Calculated properties

According to RPBE, CO adsorbate on the W-terminated face of bare WC(0001) (molecular adsorption, coverage 1.14 nm⁻²) has a shortest bond from adsorbate C to surface W of 1.99 Å.